Calculated properties

With PBEsol, we obtain for the (110) facet of Fe1 Mn4 Ni4 Pt1 (P4/m) (thickness t = 14.1 Å) a work function of 3.99 eV.
With PBEsol, we obtain for a (010)-oriented slab of Co1 Ni3 Pt3 (~7 Å thick, indexed on the ordered crystal's axes, outermost Pt replaced by Ru) a work function of 5.12 eV.
With PBEsol, we obtain for the (11-20) facet of Rh4 Sc1 Zn1 Zr2 (R-3m) (thickness t = 11.2 Å) a work function of 4.22 eV.
Calculations on the (100) facet of Au1 In3 (Pmmn) (thickness t = 10.4 Å) with PBEsol yield a work function of 4.03 eV.
With r2SCAN, we obtain for the (0001) facet of In2 Te1 (P-3m1) (thickness t = 22.1 Å) a work function of 3.71 eV.
With PBEsol+D3, we obtain for a phosphorus-for-tellurium substitution in a sheet of Ge1 In1 Te3 (16.7% P doping) (remark: doubtful) a work function of 5.18 eV.
With HSE06, we obtain for a two-dimensional (2D) nanosheet of Ge1 Se3 Sn1 (P-31m) (2-layer-thick film) a work function of 5.27 eV.
With r2SCAN, we obtain for the (110) facet of Pd1 Rh2 Ti3 (P4/mmm) (thickness t = 8.2 Å) a work function of 4.20 eV.
Calculations on the (100) facet of Co1 Si2 Ti2 (P4/mbm) (thickness t = 8.8 Å) with PBEsol yield a work function of 4.13 eV.
With r2SCAN+SOC, we obtain for the (001) facet of C2 Mo1 U1 (Pnma) (thickness t = 11.0 Å) a work function of 4.81 eV.
With PBEsol, we obtain for the (100) facet of N1 Ni1 Si1 Y1 (P4/nmm) (thickness t = 3.6 Å) a work function of 3.60 eV.
Calculations on a (100) film of Ir3Ni (about 8 Å thick, with Pt for the outermost Ir) with HSE06 (remark: doubtful) yield a work function of 4.97 eV.
Calculations on the (11-20) surface of Hf2S (P-3m1) (8.5 Å film) with PBEsol yield a work function of 3.42 eV.
Calculations on the (11-20) facet of As2 C2 Nb3 Ti1 (P3m1) (thickness t = 8.2 Å) with optB88-vdW yield a work function of 4.33 eV.
With mBEEF, we obtain for the (101) facet of Ag1 Ca4 Pd1 (P4/mcc) (thickness t = 9.5 Å) a work function of 2.92 eV.
Calculations on a two-dimensional (2D) nanosheet of Hf2 Se10 V2 Zr1 (C2/m) (2-layer-thick film) with rVV10 yield a work function of 5.66 eV.
With HSE06, we obtain for the (110) facet of Al3 Sc5 (P4/mmm) (thickness t = 6.6 Å) a work function of 3.48 eV.
Calculations on the (101) surface of ScW (P4/nmm) (11.8 Å film) with r2SCAN yield a work function of 3.91 eV.
With r2SCAN, we obtain for the (100) facet of Al3 Cu4 Ir3 (P2/m) (thickness t = 22.5 Å) (remark: doubtful: the cells may differ in a second way, such as a distortion that only some of them made, so their differences needn't come from the stated change) a work function of 4.60 eV.
Calculations on the (010) surface of Ca2FeReO6 (P21/c) (8.3 Å film) with PBEsol (remark: doubtful) yield a work function of 4.06 eV.
With vdW-DF-C09, we obtain for a (11-20)-oriented slab of Ni2 P2 Ta1 (~15 Å thick, indexed on the ordered crystal's axes, outermost Ni replaced by Pt) a work function of 4.96 eV.
With HSE06, we obtain for the (110) facet of Ac1 O6 Os1 Rb2 (Fm-3m) (thickness t = 12.3 Å) a work function of 3.42 eV.
Calculations on the (10-11) facet of Au3 Pd3 Sc1 (R-3) (thickness t = 11.8 Å) with LDA yield a work function of 4.72 eV.
Calculations on the (110) surface of Ti2TaBi (P4/mmm) (4.9 Å film) with PBEsol yield a work function of 4.29 eV.